Task: estimate the r²SCAN+rVV10 result for the reaction HfCl4 → HfCl3* + Cl* at a full inhibitor layer of 3-hexyne (bound by hexyne + H* → C6H11*; 2.5 per nm²) on amorphous HfO2 with 6.7×10¹⁴ OH/cm² (1.19 nm² cell) (remark: includes a rearrangement of the surface; one patch of a glass that a learned potential made).
Answer: Bader net atomic charge of the reacting O at the saddle point -1.33 e and Bader net atomic charge of the reacting Cl at the saddle point -0.67 e

Q: What does r²SCAN+rVV10 give for the reaction Ru(tmm)(CO)3 → Ru(tmm)(CO)2* + CO (Ru(tmm)(CO)3 = tricarbonyl(trimethylenemethane)ruthenium) at a full inhibitor layer of bis(dimethylamino)dimethylsilane (bound by SiMe2(NMe2)2 + H* → SiC4H12N* + C2H7N; 1.8 per nm²), less one molecule per cell, on amorphous Al2O3 with 7.2 OH per nm² (1.11 nm² cell) (remark: an unconfirmed saddle; one patch of a glass that a learned potential made; the slab has a lower form)?
A: The Bader net atomic charge of the reacting O at the saddle point is -1.41 e, the Bader net atomic charge of the reacting Ru at the saddle point is 0.90 e and the Bader net atomic charge of the reacting C at the saddle point is 1.07 e.

Q: What does r²SCAN+rVV10 give for the reaction CoCp(CO)2 → Co(C5H5)(CO)* + CO (CoCp(CO)2 = dicarbonyl(cyclopentadienyl)cobalt) at a full inhibitor layer of bis(dimethylamino)dimethylsilane (bound by SiMe2(NMe2)2 + H* → SiC4H12N* + C2H7N; 0.7 per nm²) on methylated amorphous SiO2 (a model of SiOCH), with 2.8 Si-CH3 and 1.4 OH per nm² (1.45 nm² cell) (remark: one patch of a glass that a learned potential made; the slab may have a lower form)?
A: The Bader net atomic charge of the reacting O at the saddle point is -1.65 e, the Bader net atomic charge of the reacting Co at the saddle point is 0.77 e and the Bader net atomic charge of the reacting C at the saddle point is 1.05 e.